Computed values

Task: estimate the HSE06 result for NaTbSnCl6 in P-31c (remark: 4f levels left out).
Answer: computed VBM–CBM gap 4.1 eV